DFT results

According to Boltzmann equation in the hybrid HSE06, Ba₂Cu₂O₁₀PtSrY₂ [No. 12] (temperature: 300) has an avg. phonon linewidth/frequency (300 K, BTE, HSE06) of 2.27 % and a κ_C/(κ_P + κ_C) at 300 K (phonon BTE, HSE06) of 12.36 %.